{"formula": "L12 Co3Pt", "xc": "HSEsol", "net moment [μB per atom]": 1.56}
{"formula": "Cu2CrInO4", "sg": "C2/m", "xc": "r2SCAN0", "remark": "not the ground state", "net moment [μB per atom]": 0.00}
{"formula": "Hf2Mn3Ir", "sg": "R-3m", "case": "-3% biaxial strain in the (11-20) plane", "xc": "PBEsol", "remark": "not the ground state; doubtful", "net moment [μB per atom]": 0.23}
{"formula": "tetragonal GdCuMnGe2", "sg": "I-4m2, tetragonal", "case": "(100) in-plane biaxial strain of -2.4%", "xc": "MVS", "net moment [μB per atom]": 2.17}
{"formula": "trigonal Sr2LaFe3O9", "sg": "P-3m1, trigonal", "xc": "r2SCAN+SOC", "net moment [μB per atom]": 0.80}
{"formula": "tetragonal Ti2CoGa3", "sg": "P4/mmm, tetragonal", "xc": "r2SCAN+rVV10", "net moment [μB per atom]": 0.12}
{"formula": "tetragonal Cu2SiO4", "sg": "I-42d, tetragonal", "xc": "MS-B86bl", "net moment [μB per atom]": 0.29}
{"formula": "rhombohedral Ti3Mg2", "sg": "R-3m, rhombohedral", "case": "(0001) in-plane biaxial strain of -1.6%", "xc": "LDA+SOC", "net moment [μB per atom]": 0.34}